First-principles data

KU3O9 [Cmmm] was studied in r2SCAN+U, where its mean Bader charge (K) equals 0.90 e, its mean Bader charge (U) equals 3.03 e and its mean Bader charge (O) equals -1.11 e.
Within DFT (r2SCAN), cubic EuRu4P12 [Im-3] is found to have a mean Bader charge (Eu) of 1.52 e, a mean Bader charge (Ru) of 0.06 e and a mean Bader charge (P) of -0.15 e.
trigonal FeRhSbO6 [P-31c] was studied in r2SCAN+U, where its mean Bader charge (Fe) equals 1.99 e, its mean Bader charge (Rh) equals 1.63 e, its mean Bader charge (Sb) equals 3.03 e and its mean Bader charge (O) equals -1.11 e.
Within DFT (r2SCAN), rhombohedral NaAg2AlF6 [R-3] is found to have a mean Bader charge (Na) of 0.90 e, a mean Bader charge (Ag) of 0.80 e, a mean Bader charge (Al) of 2.64 e and a mean Bader charge (F) of -0.86 e.